First-principles data

Q: What does GGA-PBE give for the TiGeO4 (010) surface in Cmmm (9.8 Å film)?
A: The electron affinity (EA) is 6.68 eV.